Calculated properties

compound & symmetry & method & c44 [GPa] & νH & longitudinal wave speed cL in a polycrystal [km s⁻¹] & transverse elastic wave velocity in the polycrystal [km s⁻¹] & Debye characteristic temperature from elastic data [K] \\
\hline
NiAuSnSb & P3m1 & MACE-MPA-0 (machine-learned potential) & 34.66 & 0.341 & 3.605 & 1.771 & 215.7 \\